Au3P2 (P-4m2, No. 115) by HSEsol → theoretical electronic band gap 0.00 eV